Simulation summary

Crystal & System & Method & Remark & Bader charge of the reacting Pt atom at the transition state [e] & Bader charge of the reacting C atom at the transition state [e] & Bader charge of the reacting H atom at the transition state [e] \\
\hline
bare platinum(111) & reaction Hf(OtBu)4 → C16H35HfO4* + H* (by C-H scission; Hf(OtBu)4 = tetrakis(tert-butoxo)hafnium), A = 1.67 nm² per cell & r2SCAN+rVV10 & its electronic state is in doubt & 0.02 & -0.11 & 0.10 \\